Computed values

We ran DFT (r2SCAN) on YSc3Pd8Sn4 (R-3m) and found that its hyperbolic bandwidth is 0.00 eV and its average interband ε₂ between 800 and 2500 nm is 28. We ran DFT (r2SCAN) on Ba2Ir3CuSb4 (barium iridium copper antimonide) (P-4m2, No. 115) and found that its hyperbolic bandwidth is 0.00 eV and its average interband ε₂ between 800 and 2500 nm is 30. When BiPt2Te3 (bismuth platinum telluride) (P-3m1, No. 164) is calculated with r²SCAN+rVV10, the hyperbolic bandwidth is 0.00 eV and the average interband ε₂ between 800 and 2500 nm is 43. When AgAu8Ga6 (R-3) is calculated with DFT (r2SCAN), the hyperbolic bandwidth is 0.00 eV and the average interband ε₂ between 800 and 2500 nm is 47. When the Ir-Au-Zn compound IrAuZn2 (P4/mmm, No. 123) is calculated with DFT (r2SCAN), the hyperbolic bandwidth is 0.00 eV and the average interband ε₂ between 800 and 2500 nm is 30. When La2PtAu (Amm2) is calculated with DFT (r2SCAN), the hyperbolic bandwidth is 0.00 eV and the average interband ε₂ between 800 and 2500 nm is 25. When the Sr-Ca-Sn compound Sr2CaSn8 (C2/m, No. 12) is calculated with DFT (r2SCAN), the hyperbolic bandwidth is 0.00 eV and the average interband ε₂ between 800 and 2500 nm is 38. We ran r²SCAN+rVV10 on the Mg-In-Bi compound MgIn15Bi4 (P4/mmm, No. 123) and found that its hyperbolic bandwidth is 0.00 eV and its average interband ε₂ between 800 and 2500 nm is 79. We ran DFT (r2SCAN) on Pd2SrGeSi (P4/nmm, No. 129) and found that its hyperbolic bandwidth is 0.00 eV and its average interband ε₂ between 800 and 2500 nm is 40. We ran DFT (r2SCAN) on Ca5AuSn4 (P4/mmm) and found that its hyperbolic bandwidth is 0.00 eV and its average interband ε₂ between 800 and 2500 nm is 23. We ran DFT (r2SCAN) on Ca2C2H (C2/c, No. 15) and found that its hyperbolic bandwidth is 0.00 eV and its average interband ε₂ between 800 and 2500 nm is 7.5. We ran DFT (r2SCAN) on VWMo6 (Cmmm) and found that its hyperbolic bandwidth is 0.00 eV and its average interband ε₂ between 800 and 2500 nm is 27.